According to r2SCAN+SOC, tetragonal La<sub>2</sub>PoTe [P4/mmm] (remark: doubtful: it includes the strain energy of another functional's geometry) has an energy of mixing ΔE<sub>mix</sub> (reference states: LaPo and LaTe, both in space group Fm-3m) of 7.759 meV per atom.